Calculated properties

monoclinic AsIn2P (Pm), neutral As vacancy (site 2 of 3), 24 atoms per supercell, pure elements as reference by PET-OMAD-S+D3(BJ) (machine-learned potential) → defect formation energy 2.21 eV
HfTiSi4 (P2/c), neutral Ti-on-Hf antisite, 24-atom cell, from the pure elements by r2SCAN+rVV10 (remark: doubtful: it includes the strain energy of another functional's geometry) → defect formation energy 0.03 eV
Sb4Se3Te3 (P-1), neutral Sb vacancy (site 1 of 2), 30-atom cell, from the pure elements by PBE+D3(BJ) → defect formation energy 1.55 eV
matlockite (ClFPb) (P4/nmm), neutral Pb vacancy, 24 atoms per supercell, pure elements as reference by SevenNet-0 (machine-learned potential) → defect formation energy 4.60 eV